Relaxed structures from a DFT study of the Ga vacancy at the perfect screw dislocation in GaAs (F-43m)

They can include metastable forms and reference structures, such as a clean host or a free molecule. Learned potentials proposed many of the starting structures, and made any amorphous part.

The defect in the dipole's cell (As288Ga287, charge -1), relaxed in r2SCAN:
575
Lattice="21.2493 -19.6576 2.0034 20.655 19.6576 -2.0062 0 0 16.0337" pbc="T T T"
Ga 30.12 10.211 -0.947
As 13.843 9.349 -0.769
Ga 13.84 6.894 -0.69
As 27.785 9.45 -0.741
As 25.478 6.17 -0.555
Ga 16.157 10.179 -0.616
Ga 23.13 10.258 -0.568
As 16.156 12.638 -0.599
Ga 25.433 13.555 -0.588
As 18.515 6.124 -0.515
Ga 20.828 6.964 -0.492
As 20.814 9.42 -0.54
As 23.116 12.716 -0.512
Ga 18.465 13.48 -0.495
Ga 18.544 3.671 -0.366
As 18.441 15.934 -0.348
Ga 20.738 16.791 -0.303
Ga 40.652 0.392 0.044
As 20.635 19.238 -0.031
Ga 5.779 0.481 0.121
Ga 30.054 0.406 0.211
Ga 14.12 -2.957 0.386
Ga 28.012 -2.814 0.431
As 5.688 2.922 0.392
Ga 36.042 3.659 0.526
Ga 8.003 3.698 0.621
As 11.851 -3.886 0.7
As 8.012 6.166 0.73
As 30.401 -6.925 0.806
Ga 11.81 -6.303 0.787
Ga 31.315 6.91 0.933
As 33.819 2.645 0.964
As 10.338 9.414 0.964
As 31.302 9.381 1.004
As 9.463 -6.986 1.134
Ga 32.705 -6.106 1.144
Ga 10.332 6.95 1.052
As 32.631 -3.58 1.201
As 28.961 6.229 1.237
Ga 12.667 10.196 1.179
Ga 35.006 -3.24 1.348
As 12.727 2.785 1.327
Ga 28.989 3.802 1.32
Ga 26.625 10.271 1.301
As 15.02 6.094 1.361
As 17.329 9.381 1.404
As 24.303 9.448 1.42
As 26.62 12.734 1.368
Ga 14.959 13.508 1.356
Ga 7.039 -2.772 1.534
Ga 15.032 3.635 1.514
As 21.999 6.153 1.521
Ga 17.336 6.923 1.464
Ga 24.314 6.991 1.453
Ga 19.642 10.22 1.463
As 19.627 12.676 1.506
Ga 21.938 13.516 1.514
As 4.738 -3.642 1.586
As 26.685 2.897 1.589
As 10.709 -0.569 1.664
As 34.512 0.291 1.691
As 19.716 2.849 1.674
Ga 22.022 3.696 1.663
As 21.898 15.969 1.672
Ga 12.943 0.369 1.918
Ga 26.619 0.427 1.899
As 17.501 -0.453 2.019
As 24.344 -0.398 1.977
Ga 2.263 0.438 2.01
Ga 19.796 0.401 1.962
Ga 37.017 0.517 2.013
As 6.952 -0.336 2.103
As 20 -16.807 2.319
Ga 22.302 -15.958 2.32
As 22.199 -3.691 2.279
Ga 17.569 -2.905 2.273
Ga 24.503 -2.837 2.309
As 19.925 -6.984 2.445
Ga 22.235 -6.142 2.441
As 15.268 -3.754 2.407
Ga 4.532 3.729 2.414
As 22.287 -13.5 2.457
Ga 17.642 -12.731 2.519
Ga 24.597 -12.661 2.522
As 24.6 -10.201 2.546
Ga 19.939 -9.438 2.501
Ga 15.278 -6.208 2.548
As 37.239 2.923 2.483
As 15.324 -13.548 2.639
As 17.627 -10.275 2.562
As 26.921 -6.895 2.591
As 29.291 -3.6 2.575
Ga 10.61 -2.916 2.619
Ga 26.913 -9.351 2.671
As 9.176 3.013 2.723
Ga 12.966 -9.484 2.781
As 12.969 -7.032 2.787
Ga 29.252 -6.07 2.761
Ga 30.059 0.579 2.832
Ga 32.5 3.702 2.903
As 32.483 6.149 2.912
Ga 9.071 0.608 3.07
As 11.525 6.114 3.125
Ga 30.121 10.232 3.058
As 33.907 -7 3.151
Ga 8.293 -6.109 3.199
Ga 11.525 3.645 3.224
As 13.83 9.393 3.237
Ga 31.592 -2.835 3.336
As 30.153 2.986 3.278
Ga 13.843 6.928 3.318
Ga 27.798 6.998 3.288
As 27.79 9.456 3.28
As 8.315 -3.636 3.368
Ga 16.145 10.22 3.369
Ga 23.129 10.25 3.438
As 16.13 12.691 3.383
Ga 25.431 13.544 3.41
As 36.187 -3.632 3.463
As 18.51 6.111 3.49
As 25.478 6.181 3.453
Ga 20.824 6.956 3.513
As 20.814 9.412 3.465
As 23.116 12.706 3.491
Ga 18.449 13.512 3.502
Ga 3.543 -2.835 3.649
Ga 38.519 -2.836 3.64
As 16.22 2.811 3.578
Ga 18.534 3.655 3.642
Ga 25.502 3.724 3.57
As 18.406 15.97 3.64
As 23.193 2.887 3.686
Ga 20.716 16.803 3.7
As 38.371 -0.39 3.897
As 27.933 -0.323 3.873
As 3.377 -0.396 3.994
As 20.956 -0.423 3.99
Ga 16.263 0.371 3.962
Ga 23.235 0.436 3.959
Ga 40.696 0.419 3.986
As 20.607 19.25 3.979
As 13.934 -0.483 4.069
Ga 5.646 0.436 4.082
Ga 33.908 0.587 4.064
As 23.479 -16.771 4.3
As 18.738 -3.723 4.292
Ga 21.039 -2.872 4.255
As 31.711 -0.501 4.308
Ga 18.881 -15.949 4.368
Ga 18.764 -6.176 4.444
As 25.702 -3.634 4.373
Ga 14.076 -2.928 4.393
Ga 28.006 -2.755 4.416
As 5.709 2.905 4.402
As 18.828 -13.502 4.504
As 25.764 -13.473 4.532
Ga 21.134 -12.675 4.473
As 21.119 -10.222 4.507
Ga 23.432 -9.388 4.535
As 16.456 -7.014 4.539
As 23.419 -6.933 4.469
Ga 35.99 3.696 4.536
Ga 16.464 -9.467 4.584
Ga 25.734 -6.09 4.55
Ga 14.155 -12.74 4.693
Ga 28.077 -12.651 4.696
As 14.151 -10.291 4.742
As 28.08 -10.198 4.697
As 11.743 -3.665 4.686
Ga 7.996 3.833 4.681
As 30.412 -6.958 4.827
Ga 11.76 -6.151 4.786
As 33.667 2.911 4.836
As 7.989 6.255 4.754
Ga 30.404 -9.413 4.919
Ga 31.283 6.958 4.973
As 10.339 9.415 4.976
As 31.289 9.414 5.023
As 9.455 -6.957 5.148
Ga 10.334 6.958 5.059
Ga 32.761 -6.277 5.165
As 32.797 -3.861 5.237
Ga 12.665 10.191 5.226
As 28.967 6.158 5.259
Ga 26.613 10.282 5.308
As 12.721 2.736 5.364
Ga 28.97 3.686 5.354
As 15.014 6.078 5.362
As 17.322 9.388 5.388
As 24.299 9.445 5.43
As 26.603 12.735 5.38
Ga 14.974 13.471 5.398
Ga 35.038 -2.881 5.527
Ga 7.061 -2.816 5.507
Ga 15.03 3.612 5.528
As 21.993 6.156 5.529
Ga 17.33 6.925 5.46
Ga 24.309 6.987 5.463
Ga 19.639 10.226 5.461
As 19.624 12.685 5.497
Ga 21.941 13.522 5.514
As 4.747 -3.659 5.584
As 26.649 2.92 5.594
Ga 9.035 0.553 5.676
As 19.715 2.85 5.679
Ga 22.021 3.701 5.667
As 21.906 15.978 5.663
Ga 26.741 0.476 5.846
As 35.115 -0.442 5.9
Ga 19.778 0.4 5.94
As 17.495 -0.459 5.968
As 6.828 -0.394 6.031
As 24.433 -0.378 5.974
Ga 2.257 0.436 6.049
Ga 37.369 0.392 6.024
Ga 12.848 0.329 6.133
As 20.025 -16.794 6.331
Ga 22.323 -15.957 6.333
As 22.212 -3.678 6.294
Ga 17.56 -2.906 6.268
Ga 24.518 -2.82 6.323
As 15.261 -3.758 6.389
As 37.198 2.825 6.443
Ga 4.534 3.725 6.401
As 22.296 -13.5 6.466
Ga 17.647 -12.71 6.535
Ga 24.604 -12.661 6.534
Ga 19.947 -9.426 6.514
As 19.933 -6.972 6.459
Ga 15.278 -6.21 6.546
Ga 22.245 -6.132 6.452
As 17.634 -10.257 6.578
As 24.595 -10.206 6.555
As 26.903 -6.925 6.594
As 29.222 -3.647 6.558
As 15.329 -13.516 6.668
Ga 26.912 -9.382 6.674
As 12.96 -7.02 6.738
As 9.168 2.868 6.655
Ga 12.963 -9.474 6.764
Ga 29.222 -6.103 6.76
Ga 10.609 -3.018 6.834
As 31.638 -0.574 6.891
Ga 32.418 3.699 6.916
As 32.458 6.15 6.932
Ga 31.558 -3 7.13
As 10.693 -0.591 7.087
As 11.508 6.102 7.129
Ga 30.11 10.233 7.083
As 33.912 -7.016 7.229
Ga 8.272 -6.116 7.222
Ga 11.478 3.64 7.2
As 13.843 9.342 7.245
Ga 13.84 6.89 7.324
Ga 27.783 7.013 7.27
As 27.78 9.462 7.278
As 8.272 -3.657 7.41
As 30.112 2.888 7.358
Ga 16.158 10.178 7.382
Ga 23.13 10.259 7.447
As 16.157 12.628 7.394
Ga 25.432 13.553 7.428
As 36.21 -3.734 7.516
As 18.515 6.127 7.493
As 25.473 6.178 7.462
Ga 20.828 6.968 7.523
As 20.812 9.425 7.472
As 23.114 12.717 7.501
Ga 18.463 13.48 7.516
Ga 3.557 -2.828 7.647
As 16.244 2.82 7.595
Ga 18.546 3.673 7.648
Ga 25.494 3.721 7.608
Ga 38.509 -2.892 7.69
As 23.183 2.888 7.693
As 18.442 15.93 7.658
Ga 20.738 16.784 7.706
As 27.775 -0.391 7.942
Ga 33.792 0.326 7.868
Ga 23.228 0.436 7.932
As 38.444 -0.453 8.016
As 3.473 -0.385 8.004
As 20.931 -0.418 7.984
Ga 16.426 0.383 7.968
Ga 40.724 0.401 8.046
As 20.654 19.23 7.991
As 14.184 -0.503 8.058
Ga 5.779 0.475 8.135
As 23.479 -16.77 8.32
As 18.723 -3.717 8.297
Ga 21.025 -2.866 8.258
Ga 29.98 0.564 8.304
Ga 18.839 -15.983 8.37
As 25.695 -3.657 8.385
Ga 14.122 -2.953 8.404
As 5.688 2.916 8.413
As 18.816 -13.53 8.509
As 25.767 -13.476 8.546
Ga 21.124 -12.694 8.479
As 21.112 -10.239 8.516
Ga 23.424 -9.401 8.545
As 23.411 -6.947 8.48
Ga 18.754 -6.171 8.453
Ga 28.009 -2.812 8.462
Ga 35.97 3.602 8.507
Ga 16.452 -9.462 8.597
As 16.443 -7.007 8.551
Ga 25.725 -6.109 8.559
Ga 8.002 3.692 8.64
Ga 14.133 -12.724 8.711
Ga 28.072 -12.633 8.741
As 28.077 -10.185 8.724
As 11.853 -3.881 8.72
As 33.664 2.725 8.71
As 8.008 6.157 8.748
As 14.129 -10.265 8.756
As 30.401 -6.95 8.83
Ga 11.812 -6.297 8.809
Ga 30.409 -9.41 8.931
Ga 31.292 6.96 9
As 10.333 9.397 8.983
As 31.295 9.416 9.045
Ga 10.328 6.939 9.07
As 9.461 -6.969 9.158
Ga 32.71 -6.145 9.178
Ga 12.664 10.172 9.2
As 32.696 -3.671 9.256
As 12.726 2.785 9.344
Ga 28.956 3.831 9.34
As 28.944 6.254 9.263
Ga 26.624 10.272 9.326
As 15.019 6.093 9.378
As 17.329 9.373 9.407
As 24.301 9.451 9.44
As 26.617 12.735 9.389
Ga 14.983 13.429 9.381
Ga 35.034 -2.926 9.526
Ga 15.031 3.635 9.531
As 21.999 6.156 9.539
Ga 17.337 6.919 9.474
Ga 24.316 6.993 9.476
Ga 19.64 10.22 9.478
As 19.625 12.676 9.521
Ga 21.935 13.515 9.53
As 4.735 -3.644 9.603
Ga 7.038 -2.778 9.554
As 26.668 2.901 9.605
As 10.706 -0.568 9.682
As 19.717 2.854 9.693
Ga 22.025 3.699 9.684
As 21.894 15.967 9.689
As 34.883 -0.504 9.917
Ga 12.941 0.37 9.936
Ga 26.606 0.428 9.903
As 17.502 -0.45 10.038
As 24.334 -0.399 9.988
Ga 2.274 0.432 10.028
Ga 19.797 0.405 9.981
Ga 37.199 0.356 10.03
As 6.946 -0.341 10.122
As 20.006 -16.808 10.337
Ga 22.307 -15.957 10.343
As 22.193 -3.693 10.296
Ga 17.571 -2.902 10.292
Ga 24.495 -2.839 10.327
As 15.269 -3.75 10.427
Ga 4.528 3.725 10.434
As 22.285 -13.502 10.477
Ga 17.626 -12.747 10.538
Ga 24.595 -12.666 10.541
Ga 19.934 -9.446 10.52
As 19.921 -6.989 10.463
Ga 22.231 -6.146 10.458
As 37.159 2.798 10.456
As 17.621 -10.286 10.58
As 24.591 -10.209 10.565
As 26.903 -6.913 10.607
Ga 15.281 -6.203 10.57
As 29.25 -3.64 10.587
Ga 10.608 -2.916 10.639
As 15.311 -13.586 10.651
Ga 26.902 -9.365 10.688
As 9.174 3.01 10.742
Ga 12.969 -9.474 10.813
As 12.97 -7.024 10.812
Ga 29.23 -6.1 10.772
Ga 30.028 0.594 10.866
Ga 32.489 3.594 10.864
As 32.489 6.068 10.918
Ga 9.066 0.605 11.089
As 11.522 6.108 11.144
Ga 30.127 10.216 11.111
As 33.916 -7.041 11.176
Ga 8.293 -6.113 11.23
Ga 11.523 3.641 11.244
Ga 31.553 -2.924 11.313
As 30.13 2.99 11.291
Ga 13.841 6.92 11.339
Ga 27.801 6.998 11.327
As 13.831 9.38 11.261
As 27.789 9.455 11.309
As 8.313 -3.638 11.392
Ga 16.159 10.172 11.394
As 16.159 12.619 11.398
Ga 25.428 13.544 11.431
As 36.239 -3.795 11.482
As 18.507 6.114 11.508
As 25.481 6.18 11.478
Ga 20.822 6.956 11.532
As 20.81 9.413 11.483
Ga 23.126 10.25 11.458
As 23.113 12.706 11.51
Ga 18.457 13.494 11.533
As 16.22 2.812 11.596
Ga 25.511 3.722 11.602
Ga 38.517 -2.903 11.676
Ga 3.539 -2.836 11.668
As 23.199 2.886 11.71
Ga 18.533 3.657 11.661
As 18.417 15.95 11.682
Ga 20.717 16.795 11.726
As 27.909 -0.338 11.876
As 38.434 -0.464 11.972
As 3.372 -0.398 12.021
As 20.959 -0.424 12.009
Ga 16.263 0.372 11.981
Ga 23.241 0.435 11.98
Ga 40.72 0.39 12.025
As 20.602 19.24 12.03
As 13.934 -0.483 12.087
Ga 5.641 0.433 12.105
Ga 33.916 0.219 12.151
As 23.475 -16.777 12.322
As 18.736 -3.729 12.31
Ga 21.037 -2.874 12.274
As 31.611 -0.609 12.25
Ga 18.812 -16.012 12.376
As 25.688 -3.642 12.387
Ga 14.075 -2.928 12.412
Ga 27.993 -2.772 12.434
As 5.707 2.902 12.42
As 18.797 -13.552 12.518
Ga 21.108 -12.705 12.491
As 21.103 -10.246 12.525
As 23.408 -6.946 12.487
Ga 18.76 -6.183 12.462
Ga 35.975 3.593 12.549
As 25.76 -13.48 12.551
Ga 16.456 -9.483 12.603
Ga 23.417 -9.404 12.553
As 16.452 -7.026 12.558
Ga 25.722 -6.099 12.567
Ga 14.149 -12.78 12.707
Ga 28.072 -12.658 12.713
As 28.072 -10.208 12.713
As 11.742 -3.666 12.706
As 33.699 2.667 12.734
Ga 7.994 3.831 12.7
As 14.147 -10.322 12.761
As 30.402 -6.974 12.838
Ga 11.758 -6.152 12.811
As 7.987 6.254 12.771
Ga 30.396 -9.423 12.933
Ga 31.336 6.836 13.029
As 10.336 9.415 12.992
Ga 10.333 6.957 13.077
As 31.309 9.33 13.055
As 9.456 -6.967 13.182
Ga 32.751 -6.287 13.166
As 32.809 -3.89 13.221
Ga 12.661 10.191 13.245
As 28.983 6.134 13.289
Ga 26.61 10.28 13.332
Ga 35.084 -2.915 13.444
As 12.72 2.735 13.383
Ga 29.006 3.665 13.412
As 15.014 6.076 13.383
As 17.325 9.377 13.425
As 24.296 9.443 13.449
As 26.602 12.734 13.4
Ga 14.996 13.386 13.399
Ga 7.057 -2.816 13.528
Ga 15.029 3.611 13.547
As 21.993 6.154 13.547
Ga 17.331 6.917 13.489
Ga 24.308 6.985 13.485
Ga 19.64 10.218 13.485
As 19.63 12.675 13.526
Ga 21.943 13.52 13.537
As 4.743 -3.66 13.604
As 26.672 2.91 13.624
Ga 9.033 0.553 13.696
As 19.715 2.85 13.698
Ga 22.023 3.699 13.688
As 21.907 15.976 13.689
Ga 26.753 0.465 13.871
As 17.496 -0.462 13.985
As 24.44 -0.385 13.996
Ga 37.219 0.263 14.025
Ga 19.78 0.399 13.958
As 34.987 -0.617 14.13
As 6.826 -0.394 14.053
Ga 2.248 0.434 14.081
Ga 12.847 0.328 14.15
As 19.993 -16.82 14.343
Ga 22.293 -15.969 14.345
As 22.208 -3.686 14.313
Ga 17.558 -2.911 14.285
Ga 24.515 -2.829 14.343
As 15.259 -3.766 14.406
Ga 4.527 3.727 14.414
As 22.283 -13.511 14.482
Ga 24.594 -12.668 14.549
Ga 19.933 -9.445 14.532
As 19.925 -6.987 14.477
Ga 22.237 -6.142 14.47
As 37.167 2.747 14.476
Ga 17.621 -12.751 14.551
As 17.621 -10.29 14.593
As 24.588 -10.213 14.572
As 26.899 -6.929 14.608
Ga 15.274 -6.222 14.562
As 29.221 -3.643 14.556
As 15.313 -13.597 14.673
Ga 26.906 -9.384 14.688
As 9.169 2.869 14.673
Ga 12.96 -9.499 14.781
As 12.957 -7.04 14.755
Ga 29.216 -6.092 14.761
As 31.82 -0.487 14.772
Ga 10.606 -3.017 14.851
Ga 32.529 3.314 14.94
Ga 31.546 -2.871 15.027
As 32.514 5.905 14.977
As 10.692 -0.591 15.104
As 11.509 6.105 15.146
As 33.907 -7.015 15.241
Ga 8.271 -6.116 15.243
Ga 11.479 3.642 15.218
Ga 27.791 6.999 15.291
As 36.267 -3.824 15.434
As 8.27 -3.657 15.429
As 30.143 2.787 15.4
As 16.243 2.817 15.612
Ga 25.504 3.713 15.629
Ga 38.518 -2.873 15.729
Ga 3.556 -2.827 15.668
As 23.189 2.883 15.711
As 3.474 -0.383 16.029
As 20.935 -0.422 16.001
As 27.777 -0.403 15.978
Ga 16.425 0.38 15.983
Ga 23.235 0.431 15.953
As 14.184 -0.506 16.074
As 38.35 -0.436 16.068
As 23.47 -16.771 16.331
As 18.72 -3.724 16.314
Ga 21.024 -2.871 16.276
Ga 18.796 -16.021 16.387
As 25.698 -3.666 16.404
As 18.801 -13.557 16.525
Ga 21.109 -12.709 16.495
As 21.106 -10.251 16.532
As 23.409 -6.954 16.497
Ga 18.748 -6.18 16.468
As 25.767 -13.472 16.561
Ga 16.442 -9.485 16.61
Ga 23.418 -9.408 16.562
As 16.436 -7.024 16.566
Ga 25.723 -6.114 16.575
Ga 14.117 -12.781 16.712
As 28.081 -10.174 16.738
Ga 28.074 -12.626 16.757
As 14.121 -10.308 16.766
Ga 30.415 -9.394 16.945
